{"formula": "a free-standing (101) film of 6 cation layers cut from tetragonal (P42/nmc) Hf0.5Zr0.5O2", "case": "indexed on a 3.6 × 3.6 × 5.2 Å cell, Hf and Zr in alternate planes, with 2 H2O taken up on each face, doped with 1 Ti for Hf per 45 Å² cell, dopants in the middle layers", "xc": "LDA on r2SCAN+rVV10 geometries", "remark": "not checked against measurements; the doped film is only metastable", "dopant solution energy (rutile TiO2 consumed, monoclinic HfO2 formed) [eV per Ti]": 0.111}
{"formula": "freestanding ZrO2 membrane with (111) faces and 6 cation layers, derived from the monoclinic P21/c polymorph", "case": "clean surfaces, 1 substitutional Ti for Zr in a 49 Å² lateral cell, dopants at the film centre", "xc": "PBEsol on r2SCAN+rVV10 geometries", "remark": "not checked against measurements", "dopant solution energy (rutile TiO2 consumed, monoclinic ZrO2 formed) [eV per Ti]": 0.302, "magnitude of the change in the vacuum-level step ΔE_vac due to doping [eV]": 0.18}